When a Ga atom (bonded to 4 O; 2.94 Å from the defect) at interstitial H (charge -1; as H on metal; nearest metals Ga at 1.7 Å, In at 1.9 Å, In at 2.4 Å, Ga at 2.9 Å and Ga at 3.4 Å) in amorphous indium-gallium oxide (1:2 In:Ga) is calculated with LAK on r²SCAN geometries (remark: such values missed their lab check; a learned potential made the glass; usually not the lowest form at this charge; the sign means little, as η is near 1), the nuclear quadrupole coupling constant C_Q of ⁷¹Ga is 9.9 MHz. We ran LAK on r²SCAN geometries on a Ga atom (bonded to 5 O at 1.86 to 2.00 Å) in amorphous indium-gallium oxide (3:1 In:Ga) (quenched structure 7, no defects) (remark: such values missed their lab check; a learned potential made the glass) and found that its nuclear quadrupole coupling constant C_Q of ⁷¹Ga is 19.6 MHz. When a Ga atom (bonded to 4 O at 1.80 to 1.94 Å) in amorphous mixed oxide of indium, gallium and zinc in the atomic proportions 1:3:6 (quenched structure 6, no defects) is calculated with LAK on r²SCAN geometries (remark: such values missed their lab check; a learned potential made the glass; the sign means little, as η is near 1), the nuclear quadrupole coupling constant C_Q of ⁷¹Ga is 24.6 MHz. We ran HSE06 on r²SCAN geometries on a Ga atom (bonded to 4 O; 3.70 Å from the defect) at an O vacancy (charge 0; the missing O was bonded to 3 Ga; nearest metals Ga at 1.4 Å, Ga at 1.9 Å, Ga at 2.3 Å, In at 3.4 Å and Ga at 3.7 Å) in amorphous indium-gallium oxide (1:1 In:Ga) (remark: such values missed their lab check; a learned potential made the glass) and found that its nuclear quadrupole coupling constant C_Q of ⁷¹Ga is 13.9 MHz. When a Ga atom (bonded to 4 O at 1.83 to 1.94 Å) in amorphous mixed oxide of indium, gallium and zinc in the atomic proportions 1:4:1 (quenched structure 8, no defects) is calculated with LAK on r²SCAN geometries (remark: such values missed their lab check; a learned potential made the glass), the nuclear quadrupole coupling constant C_Q of ⁷¹Ga is 12.9 MHz. We ran r²SCAN on a Ga atom (bonded to 4 O; to 5 O without the defect; 2.72 Å from the defect) at an O vacancy holding one H (charge +1; as H on metal; the missing O was bonded to 2 In and 1 Ga; nearest metals In at 2.1 Å, In at 2.3 Å, Ga at 2.7 Å, Zn at 3.0 Å and Ga at 3.2 Å) in amorphous mixed oxide of indium, gallium and zinc in the atomic proportions 2:1:3 (remark: such values missed their lab check; a learned potential made the glass; includes a lasting rearrangement of the glass) and found that its nuclear quadrupole coupling constant C_Q of ⁷¹Ga is 38.9 MHz and its electric-field-gradient (EFG) asymmetry η is 0.17. When a Ga atom (bonded to 5 O; 3.50 Å from the defect) at interstitial H (charge -1; as H on metal; nearest metals In at 1.8 Å, Zn at 2.7 Å, In at 2.9 Å, In at 3.3 Å and Ga at 3.3 Å) in amorphous In-Ga-Zn oxide (In:Ga:Zn = 10:1:1) is calculated with HSE06 on r²SCAN geometries (remark: such values missed their lab check; a learned potential made the glass; the structure isn't a minimum in HSE06; usually not the lowest form at this charge), the nuclear quadrupole coupling constant C_Q of ⁷¹Ga is 23.2 MHz. We ran r²SCAN on a Ga atom (bonded to 4 O; 3.55 Å from the defect) at an O vacancy holding one H (charge -1; as H on metal; the missing O was bonded to 1 Ga and 3 Zn; nearest metals Ga at 1.7 Å, Zn at 1.9 Å, Zn at 2.1 Å, Zn at 2.3 Å and Ga at 3.5 Å) in amorphous gallium-zinc oxide (1:2 Ga:Zn) (remark: such values missed their lab check; a learned potential made the glass; metals trap two of the electrons, and in HSE06 such forms are almost never as stable as charge +1) and found that its nuclear quadrupole coupling constant C_Q of ⁷¹Ga is -4.1 MHz and its electric-field-gradient (EFG) asymmetry η is 0.40. We ran HSE06 on r²SCAN geometries on a Ga atom (bonded to 4 O; 2.57 Å from the defect) at interstitial H (charge -1; as H on metal; nearest metals Zn at 1.8 Å, In at 1.9 Å, Ga at 2.6 Å, Ga at 3.0 Å and In at 3.0 Å) in amorphous mixed oxide of indium, gallium and zinc in the atomic proportions 3:2:1 (remark: such values missed their lab check; a learned potential made the glass; usually not the lowest form at this charge) and found that its nuclear quadrupole coupling constant C_Q of ⁷¹Ga is -20.7 MHz. We ran LAK on r²SCAN geometries on a Ga atom (bonded to 5 O; to 4 O without the defect; 3.43 Å from the defect) at interstitial H (charge -1; as H on metal; nearest metals Ga at 1.6 Å, Ga at 2.5 Å, Zn at 2.7 Å, Ga at 2.8 Å and Zn at 3.0 Å) in amorphous gallium-zinc oxide (1:1 Ga:Zn) (remark: such values missed their lab check; a learned potential made the glass; usually not the lowest form at this charge; includes a lasting rearrangement of the glass) and found that its nuclear quadrupole coupling constant C_Q of ⁷¹Ga is -21.5 MHz. We ran HSE06 on r²SCAN geometries on a Ga atom (bonded to 5 O; to 6 O without the defect; 2.95 Å from the defect) at interstitial H (charge -1; as a hydroxyl; nearest metals Ga at 2.3 Å, Ga at 2.5 Å, Ga at 2.7 Å, Ga at 2.8 Å and Ga at 3.0 Å) in a-Ga<sub>2</sub>O<sub>3</sub> (remark: such values missed their lab check; a learned potential made the glass; metals trap two of the electrons; includes a lasting rearrangement of the glass) and found that its nuclear quadrupole coupling constant C_Q of ⁷¹Ga is 12.0 MHz. When a Ga atom (neighbours O at 1.82, 1.84, 1.87 and 1.89 Å; nearest metal Zn at 2.81 Å; 2.32 Å from the defect) at interstitial H (charge +1; as a hydroxyl; nearest metals Ga at 2.3 Å, Zn at 2.4 Å, Zn at 2.4 Å, Ga at 2.7 Å and Zn at 2.7 Å) in amorphous mixed oxide of indium, gallium and zinc in the atomic proportions 1:3:2 is calculated with LAK on r²SCAN geometries (remark: such values missed their lab check; a learned potential made the glass), the nuclear quadrupole coupling constant C_Q of ⁷¹Ga is -14.5 MHz and the electric-field-gradient (EFG) asymmetry η is 0.79. We ran r²SCAN with semicore states on a Ga atom (bonded to 4 O at 1.84 to 1.89 Å) (the higher in coupling of 2 such) in amorphous Ga-Zn oxide (Ga:Zn = 2:1) (defect-free, quenched sample 4) (remark: such values missed their lab check; a learned potential made the glass) and found that its nuclear quadrupole coupling constant C_Q of ⁷¹Ga is 27.1 MHz. When a Ga atom (neighbours O at 1.84, 1.93, 1.96 and 1.98 Å; H at 1.71 Å; nearest metal Ga at 2.66 Å; 1.71 Å from the defect) at interstitial H (charge -1; as H on metal; nearest metals Ga at 1.7 Å, Ga at 1.8 Å, Ga at 2.7 Å, Ga at 3.2 Å and Ga at 3.2 Å) in amorphous In-Ga oxide (In:Ga = 1:5) is calculated with HSE06 on r²SCAN geometries (remark: such values missed their lab check; a learned potential made the glass; usually not the lowest form at this charge), the nuclear quadrupole coupling constant C_Q of ⁷¹Ga is -26.0 MHz and the electric-field-gradient (EFG) asymmetry η is 0.88. When a Ga atom (bonded to 4 O; to 5 O without the defect; 3.95 Å from the defect) at an O vacancy (charge 0; the missing O was bonded to 3 Ga and 1 Zn; nearest metals Ga at 1.4 Å, Ga at 1.8 Å, Zn at 2.6 Å, Ga at 2.8 Å and Ga at 3.5 Å) in amorphous Ga-Zn oxide (Ga:Zn = 5:1) is calculated with r²SCAN (remark: such values missed their lab check; a learned potential made the glass; includes a lasting rearrangement of the glass), the nuclear quadrupole coupling constant C_Q of ⁷¹Ga is 10.7 MHz and the electric-field-gradient (EFG) asymmetry η is 0.77. When a Ga atom (with a share of the trapped electrons; neighbours O at 1.89, 1.94 and 2.01 Å; nearest metal Zn at 2.47 Å; 1.8 Å from the defect) at an O vacancy holding one H (charge -1; as H on metal; the missing O was bonded to 1 In, 1 Ga and 1 Zn; nearest metals Zn at 1.5 Å, Ga at 1.8 Å, In at 2.0 Å, Ga at 2.7 Å and Zn at 3.5 Å) in amorphous In-Ga-Zn oxide (In:Ga:Zn = 2:1:1) is calculated with HSE06 on r²SCAN geometries (remark: such values missed their lab check; a learned potential made the glass; the structure isn't a minimum in HSE06; it may ionize in a larger cell; metals trap two of the electrons, and in HSE06 such forms are almost never as stable as charge +1), the nuclear quadrupole coupling constant C_Q of ⁷¹Ga is -26.2 MHz and the electric-field-gradient (EFG) asymmetry η is 0.30. We ran r²SCAN with semicore states on a Ga atom (bonded to 4 O at 1.81 to 1.87 Å) (the higher in coupling of 2 such) in amorphous mixed oxide of indium, gallium and zinc in the atomic proportions 1:2:1 (quenched structure 6, no defects) (remark: such values missed their lab check; a learned potential made the glass) and found that its nuclear quadrupole coupling constant C_Q of ⁷¹Ga is 17.3 MHz. When a Ga atom (bonded to 4 O at 1.83 to 1.91 Å) (the lower in coupling of 2 such) in amorphous mixed oxide of indium, gallium and zinc in the atomic proportions 1:1:2 (quenched structure 8, no defects) is calculated with r²SCAN with semicore states (remark: such values missed their lab check; a learned potential made the glass), the nuclear quadrupole coupling constant C_Q of ⁷¹Ga is -11.3 MHz. When a Ga atom (bonded to 4 O; 3.83 Å from the defect) at an O vacancy holding one H (charge -1; as H on metal; the missing O was bonded to 1 In, 2 Ga and 1 Zn; nearest metals Ga at 1.6 Å, Ga at 1.8 Å, Zn at 2.5 Å, In at 2.8 Å and Ga at 3.3 Å) in amorphous mixed oxide of indium, gallium and zinc in the atomic proportions 2:3:1 is calculated with HSE06 on r²SCAN geometries (remark: such values missed their lab check; a learned potential made the glass; metals trap two of the electrons, and in HSE06 such forms are almost never as stable as charge +1), the nuclear quadrupole coupling constant C_Q of ⁷¹Ga is -23.5 MHz. We ran HSE06 on r²SCAN geometries on a Ga atom (bonded to 5 O; 3.87 Å from the defect) at an O vacancy with one H 4.1 Å away (charge -1; as H on metal; the missing O was bonded to 3 In and 1 Ga; the metals nearest to the vacant site are In at 1.6 Å, In at 1.7 Å, In at 2.5 Å, In at 3.3 Å and In at 3.4 Å) in amorphous mixed oxide of indium, gallium and zinc in the atomic proportions 4:1:1 (remark: such values missed their lab check; a learned potential made the glass; it may ionize in a larger cell; metals trap two of the electrons, and in HSE06 such forms are almost never as stable as charge +1) and found that its nuclear quadrupole coupling constant C_Q of ⁷¹Ga is 14.7 MHz. We ran HSE06 on r²SCAN geometries on a Ga atom (neighbours O at 1.82, 1.87 and 1.89 Å; H at 1.61 Å; nearest metal Ga at 2.75 Å; 1.61 Å from the defect) at an O vacancy holding one H (charge +1; as H on metal; the missing O was bonded to 1 Ga and 3 Zn; nearest metals Ga at 1.8 Å, Zn at 2.1 Å, Zn at 2.6 Å, Zn at 2.8 Å and Ga at 3.2 Å) in amorphous Ga-Zn oxide (Ga:Zn = 1:5) (remark: such values missed their lab check; a learned potential made the glass) and found that its nuclear quadrupole coupling constant C_Q of ⁷¹Ga is 18.6 MHz and its electric-field-gradient (EFG) asymmetry η is 0.21. When a Ga atom (bonded to 4 O; to 5 O without the defect; 2.12 Å from the defect) at an O vacancy (charge +2; the missing O was bonded to 1 In and 2 Ga; nearest metals Ga at 2.1 Å, In at 2.2 Å, Ga at 2.6 Å, Ga at 2.8 Å and In at 3.6 Å) in amorphous In-Ga oxide (In:Ga = 2:1) is calculated with HSE06 on r²SCAN geometries (remark: such values missed their lab check; a learned potential made the glass; includes a lasting rearrangement of the glass), the nuclear quadrupole coupling constant C_Q of ⁷¹Ga is 37.7 MHz. When a Ga atom (bonded to 4 O at 1.83 to 1.88 Å) in amorphous mixed oxide of indium, gallium and zinc in the atomic proportions 2:1:2 (quenched structure 7, no defects) is calculated with LAK on r²SCAN geometries (remark: such values missed their lab check; a learned potential made the glass), the nuclear quadrupole coupling constant C_Q of ⁷¹Ga is 16.4 MHz.